P substituting for Mo at the coincidence interface of tetragonal MoSi2(110) with Ti-terminated TiN(111), one solute atom per 0.71 nm², matched at 4:9 surface cells, rotated by 0.1°, TiN strained by 0.9% and 0.6%
functional: r2SCAN
remark: not checked against measurements; an idealized interface, with no sites tried inside the TiN; the conductor would break within itself first
free-surface segregation energy from a substitutional site in bulk MoSi2 (negative if bound) (solute on the MoSi2 fracture surface): -4.50 eV